Computed values

crystal & case & functional & remark & result \\
\hline
amorphous InGaZnO4 of low density (5.24 g/cm³) & Zn atom (neighbours O at 1.94, 2.05 and 2.09 Å; H at 1.54 Å; nearest metal Ga at 2.70 Å; 1.54 Å from the defect) at an O vacancy with one H 2.5 Å away (charge -1; as H on metal; the missing O was bonded to 2 In and 2 Zn; the metals nearest to the vacant site are In at 1.7 Å, Zn at 1.8 Å, In at 2.1 Å, Zn at 2.3 Å and Ga at 3.4 Å) & r²SCAN & not checked against measurements; a learned potential made the glass; it may ionize in a larger cell; metals trap two of the electrons, and in HSE06 such forms are almost never as stable as charge +1; without the cell's charged background, about 0.2 eV higher per unit of positive charge; with the core hole its sign may differ & initial-state contribution to the Zn 1s binding energy shift from the average over Zn atoms in the defect-free film -0.10 eV; initial-state Zn 1s core-level binding energy shift relative to the same atom in the defect-free structure -0.04 eV \\
a-Ga-Zn-O (cation ratio Ga:Zn = 1:5) & Zn atom (bonded to 4 O; 3.90 Å from the defect) at interstitial H (charge +1; as a hydroxyl; nearest metals Zn at 2.3 Å, Zn at 2.5 Å, Zn at 2.5 Å, Zn at 2.6 Å and Zn at 2.7 Å) & r²SCAN & not checked against measurements; a learned potential made the glass; without the cell's charged background, about 0.2 eV higher per unit of positive charge; with the core hole its sign may differ & initial-state contribution to the Zn 1s binding energy shift from the average over Zn atoms in the defect-free film -0.08 eV; initial-state Zn 1s core-level binding energy shift relative to the same atom in the defect-free structure 0.07 eV \\
a-In-Zn-O (cation ratio In:Zn = 1:2) & Zn atom (bonded to 4 O; 3.37 Å from the defect) at an O vacancy holding one H (charge -1; as H on metal; the missing O was bonded to 2 In and 2 Zn; nearest metals Zn at 1.9 Å, In at 2.1 Å, In at 2.3 Å, Zn at 2.7 Å and Zn at 3.2 Å) & r²SCAN & not checked against measurements; a learned potential made the glass; it may ionize in a larger cell; metals trap two of the electrons, and in HSE06 such forms are almost never as stable as charge +1; without the cell's charged background, about 0.2 eV higher per unit of positive charge; with the core hole its sign may differ & initial-state contribution to the Zn 1s binding energy shift from the average over Zn atoms in the defect-free film -0.03 eV; initial-state Zn 1s core-level binding energy shift relative to the same atom in the defect-free structure 0.14 eV \\
a-Ga-Zn-O (cation ratio Ga:Zn = 5:1) & Zn atom (bonded to 5 O; 3.99 Å from the defect) at an O vacancy (charge +2; the missing O was bonded to 4 Ga; nearest metals Ga at 2.0 Å, Ga at 2.1 Å, Ga at 2.3 Å, Ga at 2.4 Å and Ga at 3.6 Å) & r²SCAN & not checked against measurements; a learned potential made the glass; without the cell's charged background, about 0.2 eV higher per unit of positive charge; with the core hole its sign may differ & initial-state contribution to the Zn 1s binding energy shift from the average over Zn atoms in the defect-free film 0.12 eV; initial-state Zn 1s core-level binding energy shift relative to the same atom in the defect-free structure 0.17 eV \\
amorphous In-Ga-Zn oxide (In:Ga:Zn = 1:1:2) & Zn atom (neighbours O at 1.94, 1.99 and 2.03 Å; H at 1.67 Å; nearest metal Zn at 2.69 Å; 1.67 Å from the defect) at an O vacancy with one H 2.1 Å away (charge -1; as H on metal; the missing O was bonded to 1 Ga and 3 Zn; the metals nearest to the vacant site are Ga at 1.5 Å, Zn at 1.7 Å, Zn at 1.8 Å, Zn at 2.0 Å and Zn at 3.3 Å) & r²SCAN & not checked against measurements; a learned potential made the glass; it may ionize in a larger cell; metals trap two of the electrons, and in HSE06 such forms are almost never as stable as charge +1; without the cell's charged background, about 0.2 eV higher per unit of positive charge; with the core hole its sign may differ & initial-state contribution to the Zn 1s binding energy shift from the average over Zn atoms in the defect-free film 0.30 eV; initial-state Zn 1s core-level binding energy shift relative to the same atom in the defect-free structure 0.45 eV \\
amorphous In-Ga-Zn-O (In:Ga:Zn = 1:3:6) & Zn atom (bonded to 5 O; 3.64 Å from the defect) at an O vacancy (charge 0; the missing O was bonded to 1 Ga and 3 Zn; nearest metals Zn at 1.7 Å, Zn at 1.7 Å, Zn at 1.9 Å, Ga at 2.1 Å and Ga at 3.3 Å) & r²SCAN & not checked against measurements; a learned potential made the glass; with the core hole its sign may differ & initial-state contribution to the Zn 1s binding energy shift from the average over Zn atoms in the defect-free film 0.76 eV; initial-state Zn 1s core-level binding energy shift relative to the same atom in the defect-free structure 0.49 eV \\
amorphous In-Ga-Zn-O (In:Ga:Zn = 2:1:3) & Zn atom (bonded to 4 O; 2.87 Å from the defect) at an O vacancy holding two H (charge 0; as two H on metals; the missing O was bonded to 3 In and 1 Zn; nearest metals In at 2.0 Å, In at 2.1 Å, Zn at 2.5 Å, In at 2.6 Å and Zn at 3.2 Å) & r²SCAN & not checked against measurements; a learned potential made the glass; with the core hole its sign may differ & initial-state contribution to the Zn 1s binding energy shift from the average over Zn atoms in the defect-free film 0.22 eV; initial-state Zn 1s core-level binding energy shift relative to the same atom in the defect-free structure -0.01 eV \\
amorphous Ga-Zn oxide (Ga:Zn = 1:2) & Zn atom (neighbours O at 1.91, 1.93, 2.03 and 2.04 Å; nearest metal Zn at 2.92 Å), defect-free, quenched sample 3 & r²SCAN & not checked against measurements; a learned potential made the glass & initial-state contribution to the Zn 1s binding energy shift from the average over Zn atoms in the defect-free film -0.05 eV \\